Calculated properties

crystal  symmetry  system  theory  ΔH$_{f}$ [eV/atom]  observed
Tl$_{2}$Hf(BO$_{3}$)$_{2}$  R$\bar{3}$m  -  HSE06  -2.36  -
La2Pd2BiSb  P3m1  -  r2SCAN  -1.15  -
ReIrGa$_{4}$  F222  -  r2SCAN  -0.28  -
NaAg3S2  Fd-3m  -  r²SCAN+rVV10  -0.45  -
Li$_{2}$CdGeO$_{4}$  Pmn2$_{1}$  -  PBE  -1.76  -
Ho$_{3}$Pd$_{8}$Te$_{4}$  Pm$\bar{3}$m  -  r2SCAN  -0.70  -
IrP$_{3}$H$_{3}$  C2/m  -  r2SCAN  -0.33  -
MnNiPtCu  Pmmm  -  PBE  -0.19  -
Li$_{2}$SrGe  Pmmn  -  PBE  -0.43  -
rocksalt sodium fluoride  -  -  PBE  -2.71  formation enthalpy = -576.6 kJ/mol (villiaumite)
rubidium dititanate  R32  -  r2SCAN  -2.85  -
Cs$_{2}$TeF$_{6}$  P$\bar{3}$m1  -  PBE  -2.48  -
full-Heusler Co$_{2}$VSi  -  spin-restricted  r2SCAN  -0.26  -
Li$_{3}$BiO$_{3}$  R$\bar{3}$  -  HSEsol  -1.58  -
K$_{3}$B$_{6}$O$_{10}$Br  R3m  -  PBE  -2.35  -
K2BiFeO6  Fm-3m  -  r2SCAN  -1.21  -
Zn$_{3}$MoN$_{4}$  I$\bar{4}$2m  -  r²SCAN+rVV10  -0.38  -
Hf$_{6}$Rh$_{7}$Al$_{16}$  Fm$\bar{3}$m  -  r2SCAN  -0.86  -
LiLa2CoO6  R-3  -  r²SCAN+U  -2.58  -
AuZn$_{2}$AlPo$_{4}$  I$\bar{4}$  -  r²SCAN+rVV10  -0.15  -
HfPdGa  P$\bar{6}$2c  -  r2SCAN  -0.75  -
Sc$_{2}$Pt$_{3}$Zn  P2$_{1}$/m  -  r2SCAN  -1.04  -
Co$_{4}$MnSe$_{4}$  R3m  -  r2SCAN  -0.25  -
AuMoO$_{2}$F$_{4}$  P$\bar{1}$  -  r2SCAN  -1.92  -